Simulation summary

crystal & symmetry & method & formation energy [eV per atom] \\
\hline
CaLaAsTe & R3m & DFT-PBEsol & -1.55 \\